First-principles data

| Crystal | Symmetry | Method | Remark | Result |
|---|---|---|---|---|
| RuCu4Al2 | No. 107 | GGA-PBEsol | - | density of states within about 0.2 eV of the Fermi level 0.759 states/eV per atom |
| CoAuSn2 | P-3m1 | PET-OMat-S (machine-learned potential) | without LO-TO splitting | highest zone-center phonon frequency 209 cm⁻¹ |